Simulation summary

chalcopyrite LiInSe2 (I-42d); r2SCAN+rVV10; formation energy per atom -1.03 eV atom⁻¹
Fe3Co4Al (113) surface (P4/mmm); r2SCAN meta-GGA; surface energy γ 2.80 J m⁻²